DFT results

Compound	Case	Theory	Remark	Si 2p3/2 core ionization energy (relative to the vacuum level of the surface with no adsorbate, calibrated using one experimental peak) [eV]	Si 2p3/2 binding energy shift relative to the substrate peak [eV]
dehydrated amorphous SiO2 surface exposing strained silicon atoms and bearing 1.4 free OH groups per square nanometer	surface Si atom (bonded to 4 O, and to O of the adsorbate; 1.5 Å below the adsorbate-free surface's top heavy atom) beside intact adsorbed iPrOH, surface coverage 0.69 nm⁻²	PBEsol ΔSCF on r2SCAN+rVV10 geometries	its lab check passed, but had no case like this; one small patch, and a learned potential made the glass; the surface is metastable, as it has a lower form; at best metastable, as a reacted form is lower	109.29	0.72